DFT (PBE) predicts that cubic Se (selenium) (space group Pm$\bar{3}$m) has a formation energy of 0.2 eV/atom. In the lab, Se (amorphous, vitreous) shows a formation enthalpy of 5 kJ/mol (298 K). r2SCAN meta-GGA predicts that rhombohedral As$_2$CsLu$_3$Se$_2$ (space group R$\bar{3}$m) has a formation energy of -1.8 eV/atom.